Computed values

When a C atom (in C5H5Zr; bonded to H, 2 C and Zr; one of 5 alike) of the adsorbed product of the step O-H* + (O)2Zr(C5H5)(NMe2)* → (O)3Zr(C5H5)* + HNMe2 (earlier: ZrCp(NMe2)3 binds at O-H and loses NMe2 as HNMe2, then the grafted group loses NMe2 as HNMe2 to another O-H) on amorphous SiO₂ surface with OH at an areal density of 4.1 nm⁻² (surface coverage 0.69 nm⁻²) is calculated with r2SCAN ΔSCF on r2SCAN+rVV10 geometries (remark: its lab check passed, but had no case like this; one small patch, and a learned potential made the glass; the surface is metastable, as it has a lower form; the product may have lower forms), the C 1s core ionization energy (relative to the vacuum level of the surface with no adsorbate, calibrated using one experimental peak) is 290.54 eV.